Simulation summary

According to harmonic transition-state theory on r2SCAN+rVV10//rev-vdW-DF2, the reaction CO2* → CO* + O* on Mo(110) precovered with 5.3 C per nm² (1.12 nm² cell) (remark: the same calculation in rev-vdW-DF2 missed its lab check on clean surfaces' barriers; the surface itself rearranges; the layer has a lower arrangement that the search missed) has a decadic logarithm of the forward rate coefficient in s⁻¹ at 200 °C of 7.0, a decadic logarithm of the forward rate coefficient in s⁻¹ at 300 °C of 8.2 and a decadic logarithm of the forward rate coefficient in s⁻¹ at 400 °C of 8.9. At the harmonic transition-state theory on RPBE//rev-vdW-DF2 level, the bond scission of adsorbed SiCl₄ that gives SiCl₃* and Cl* on ruthenium (0001) (remark: the reactant is unbound in this method, so this means little) shows a decadic logarithm of the forward rate coefficient in s⁻¹ at 200 °C of 9.2, a decadic logarithm of the forward rate coefficient in s⁻¹ at 300 °C of 9.9 and a decadic logarithm of the forward rate coefficient in s⁻¹ at 400 °C of 10.4.